First-principles data

[r2SCAN+rVV10] MgRuSb (space group No. 129), neutral vacancy on the Ru sublattice, Ru-rich regime: formation energy = 0.65 eV
[DFT (r2SCAN)] Ba3Lu2O6 (space group I4/mmm), neutral O vacancy, O-rich: formation energy = 6.03 eV
[DFT (r2SCAN)] SnIrO4 (space group Cmmm), neutral O vacancy, O-rich: formation energy = 3.61 eV
[DFT (r2SCAN)] ZnIn2GeN4 (space group No. 121), neutral vacancy on the N sublattice, N-rich regime: formation energy = 1.11 eV